At the r2SCAN+rVV10 level, amorphous In23Mg8.6Ge6.6Zn2.9O59 (remark: a learned potential made the glass) shows a density of 5.806 g/cm3, a modulus of elasticity in tension of 109 GPa, an average cation coordination number of 5.16, a mean bond length ⟨d⟩ of 2.074 Å and a per-atom formation energy of -1.97 eV atom⁻¹.
According to r2SCAN with HSE06's shift, amorphous Sn58Zn34Zr8 oxide (remark: a learned potential made the glass) has a n(633 nm) of 2.080.
According to r2SCAN+rVV10, amorphous In24.4Si8Mg7.6O60.1 (remark: a learned potential made the glass) has a density of 5.419 g/cm3, a modulus of elasticity in tension of 98.9 GPa, an average cation coordination number of 5.13, a mean bond length ⟨d⟩ of 2.049 Å and a per-atom formation energy of -2.24 eV atom⁻¹.
At the r2SCAN meta-GGA level, amorphous Hf87Si13 oxide (remark: a learned potential made the glass) shows an ε_s of 17.3.